Q: What does Meep, on r2SCAN with the gap of HSE06 give for Sr<sub>2</sub>PbO<sub>4</sub> [Pbam]?
A: The wire-grid PER at 193 nm is 22.9 dB and the pass-axis transmittance of the wire grid at 193 nm is 33 %.

Task: estimate the Meep, on r2SCAN with the gap of HSE06 result for Ba<sub>3</sub>P<sub>2</sub>S<sub>8</sub> [P-3m1].
Answer: wire-grid PER at 193 nm 39.8 dB and pass-axis transmittance of the wire grid at 193 nm 19 %